ordered Ta₀.₅Nb₀.₅As₀.₅Sb₀.₅ (No. 7) / PBEsol / lowest optical-branch frequency at the BZ center (negative for an imaginary mode) 81.00 cm⁻¹
magnesium germanium nitride (MgGeN₂) (No. 160) / HSE06 / lowest optical-branch frequency at the BZ center (negative for an imaginary mode) 162.2 cm⁻¹
Ta₅Re (No. 123) / HSE06 / lowest optical-branch frequency at the BZ center (negative for an imaginary mode) 80.42 cm⁻¹
Na₂LiRhCl₆ (No. 146), uniaxial strain ∥ [0001]: +1.6% / r2SCAN / lowest optical-branch frequency at the BZ center (negative for an imaginary mode) 67.32 cm⁻¹ / relative permittivity εr (electronic contribution, averaged over directions) 2.920 / direction-averaged n(0) 1.709 / birefringence (ne − no) -0.124
CsKWO₂F₄ (No. 8), -1.5% (001) biaxial strain / PBEsol / lowest optical-branch frequency at the BZ center (negative for an imaginary mode) 34.49 cm⁻¹ / relative permittivity εr (electronic contribution, averaged over directions) 2.595 / direction-averaged n(0) 1.611
L10 VIr, +1% (100) biaxial strain / PBEsol / lowest optical-branch frequency at the BZ center (negative for an imaginary mode) 173.0 cm⁻¹
Sr₂CaPd₃Si₆ (No. 12) / r2SCAN (remark: doubtful: it relaxed to a cell whose proportions differ from the given one's by over 8%) / lowest optical-branch frequency at the BZ center (negative for an imaginary mode) 74.68 cm⁻¹
HfCuSn (P63mc), -2% uniaxial strain along [1-100] / r2SCAN / lowest optical-branch frequency at the BZ center (negative for an imaginary mode) 93.85 cm⁻¹
V₂Cr₃ (No. 139), -1% (110) biaxial strain / PBEsol / lowest optical-branch frequency at the BZ center (negative for an imaginary mode) 134.8 cm⁻¹
ScNbO4 (C2/m), +0.8% biaxial strain in the (001) plane / r2SCAN / lowest optical-branch frequency at the BZ center (negative for an imaginary mode) 67.94 cm⁻¹
chalcopyrite CuBSe₂ (No. 122), +1.5% (001) biaxial strain / PBEsol / lowest optical-branch frequency at the BZ center (negative for an imaginary mode) 72.17 cm⁻¹
ordered ZrSi₀.₅Ge₀.₅O₄ (No. 119), +1% (110) biaxial strain / PBEsol / lowest optical-branch frequency at the BZ center (negative for an imaginary mode) 119.1 cm⁻¹ / relative permittivity εr (electronic contribution, averaged over directions) 4.377 / direction-averaged n(0) 2.092
4H(a)-tantalum diselenide, -2% (0001) biaxial strain / rVV10 / lowest optical-branch frequency at the BZ center (negative for an imaginary mode) 13.93 cm⁻¹
AgAlSiSe4 (I-4) / r2SCAN / lowest optical-branch frequency at the BZ center (negative for an imaginary mode) 50.52 cm⁻¹
ZrV₂N (No. 129) / SevenNet-l3i5 (machine-learned potential) / lowest optical-branch frequency at the BZ center (negative for an imaginary mode) 72.67 cm⁻¹
KLuO₂ (No. 194), [11̄00], [112̄0] shear strain component = +6.75% / MACE-MPA-0 (machine-learned potential) / lowest optical-branch frequency at the BZ center (negative for an imaginary mode) 37.73 cm⁻¹
Cs₂Cd₂SPo₂ (No. 12), uniaxial [001] strain of +3%, laterally clamped / PBEsol / lowest optical-branch frequency at the BZ center (negative for an imaginary mode) 28.14 cm⁻¹
L12 ZnPt₃ (No. 221) / SevenNet-0 (machine-learned potential) / lowest optical-branch frequency at the BZ center (negative for an imaginary mode) 83.92 cm⁻¹
niobium pentoxide (Nb₂O₅) (No. 59) / r²SCAN+D3(BJ) / lowest optical-branch frequency at the BZ center (negative for an imaginary mode) 38.46 cm⁻¹
Cu₃AsTe₂Se₂ (No. 5) / MACE-MPA-0 (machine-learned potential) / lowest optical-branch frequency at the BZ center (negative for an imaginary mode) 52.08 cm⁻¹
Pt₂Pd₃ (No. 139), +1% (110) biaxial strain / PBEsol / lowest optical-branch frequency at the BZ center (negative for an imaginary mode) 61.67 cm⁻¹
ordered TaReS₃.₅Se₀.₅ (No. 156) / r²SCAN+D3(BJ) / lowest optical-branch frequency at the BZ center (negative for an imaginary mode) 16.56 cm⁻¹
MgZrNi₄ (No. 216) / PBEsol / lowest optical-branch frequency at the BZ center (negative for an imaginary mode) 116.8 cm⁻¹
LiZn2GaAl (I-4m2) / HSE06 / lowest optical-branch frequency at the BZ center (negative for an imaginary mode) 92.24 cm⁻¹